First-principles data

formula & symmetry & method & remark & result & expt. \\
\hline
K$_{5}$AuSn$_{4}$ & I$\bar{4}$, #82 & HSE06 & - & theoretical band-gap energy 1.00 eV & - \\
Cs$_{2}$CuTaSe$_{4}$ & Fddd, #70 & r²SCAN+rVV10 & - & net spin moment 0.00 μB per atom & - \\
CuFe2O4 & C2/c & r²SCAN & - & formation energy from the elements -1.40 eV per atom & CuFe2O4 (phase not stated): formation enthalpy = -230.69 kcal/mol (single crystal, 298 K) \\
Lu$_{3}$O$_{3}$(BO$_{3}$) & C2/m, #12 & PBE & - & volume 13.4 Å^3/atom & - \\
GaCrSe$_{3}$ & R3m, #160 & r²SCAN+rVV10 & the magnetic order is undecided & largest site-resolved magnetic moment 2.94 Bohr magnetons; magnetization 0.31 T; energy change from FM to the most stable non-FM ordering 0.0 meV per magnetic atom & - \\
K$_{4}$CuAlTe$_{4}$ & I222, #23 & HSE06 & - & theoretical band-gap energy 2.84 eV & - \\
Eu$_{4}$As$_{2}$O & I4/mmm, #139 & r²SCAN+rVV10 & - & shear elastic modulus 36.2 GPa; Young modulus 90 GPa & - \\
BaCuB$_{2}$O$_{5}$ & C2, #5 & r²SCAN & - & bulk modulus B 62 GPa & - \\
Na$_{3}$Bi$_{2}$O$_{2}$F$_{5}$ & I4/mmm, #139 & r²SCAN & - & net spin moment 0.00 μB per atom & - \\
La$_{2}$ScTiO$_{6}$ & P2$_{1}$/c, #14 & r²SCAN & - & largest site-resolved magnetic moment 0.60 Bohr magnetons; magnetization 0.09 T; energy change from FM to the most stable non-FM ordering 1 meV per magnetic atom & - \\
AgFeOF2 & Pmma & r²SCAN+U & - & net spin moment 0.00 μB per atom & - \\
LiMg$_{2}$CoH$_{4}$ & I$\bar{4}$2m, #121 & PBE & - & formation energy from the elements -0.19 eV per atom & - \\
Mn$_{4}$PdTe$_{4}$ & I$\bar{4}$2m, #121 & r²SCAN+rVV10 & - & largest site-resolved magnetic moment 4.19 Bohr magnetons; magnetization 0.00 T; energy change from FM to the most stable non-FM ordering -309 meV per magnetic atom & - \\
Li$_{2}$CdSi & F$\bar{4}$3m, #216 & r²SCAN & - & ρ$_{calc}$ 4.02 g cm⁻³; decomposition energy ΔE$_{d}$ (compound minus competing phases) 15 meV per atom; crystal binding energy relative to isolated atoms 2.45 eV per atom & - \\
Li2SnS3 & C2/c & r²SCAN & - & energy release (−ΔE) on reactive uptake of O$_{2}$ 4.75 eV per molecule; O$_{2}$ mass uptake (step 1) 28.0 % & - \\
CsAg$_{3}$Se$_{2}$ & C2/m, #12 & r²SCAN+rVV10 & - & ρ$_{calc}$ 6.65 g cm⁻³; decomposition energy ΔE$_{d}$ (compound minus competing phases) -20 meV per atom; crystal binding energy relative to isolated atoms 3.15 eV per atom & - \\